Computed values

At the HSE06 on r2SCAN geometries level, an O atom (bonded to 2 In and 1 Ga; 3.48 Å from the defect) at interstitial H (charge -1; as H on metal; nearest metals Ga at 1.5 Å, Zn at 2.3 Å, Ga at 2.5 Å, Ga at 2.9 Å and Zn at 3.0 Å) in amorphous InGaZnO4 (remark: such values missed their lab check; a learned potential made the glass; the structure isn't a minimum in HSE06; usually not the lowest form at this charge) shows a quadrupole coupling C_Q of ¹⁷O of 1.95 MHz.